First-principles data

an isolated pair of neutral Os and Tl atoms, lowest electronic state found / scalar-relativistic r2SCAN / HOMO energy at 0.45 Å -3.26 eV / HOMO energy at 0.5 Å -3.60 eV / HOMO energy at 0.6 Å -5.42 eV / HOMO energy at 0.7 Å -6.09 eV / HOMO energy at 0.8 Å -6.07 eV / HOMO energy at 0.9 Å -6.17 eV